Simulation summary

bare α-quartz SiO2(0001), closed by siloxane bridges, etch step (*O)2SiF2 + HF(g) + H2O(g) → (*O)SiF3 + *OH + H2O(g) (HF breaking the Si-O back bond, with H2O as the proton's relay; once the site has reacted with 2 HF), 1.44 nm² cell by transition-state theory on rev-vdW-DF2//r2SCAN+rVV10 (remark: r2SCAN+rVV10 missed its lab check on barriers; the products lie above the transition state) => log10 of the rate constant of crossing the barrier in s⁻¹ (from the adsorbed state, 25 °C) 5.4, log10 of the rate constant of crossing the barrier in s⁻¹ (from the adsorbed state, 250 °C) 7.3, log10 of the rate constant of crossing the barrier in s⁻¹ (from the adsorbed state, 600 °C) 8.3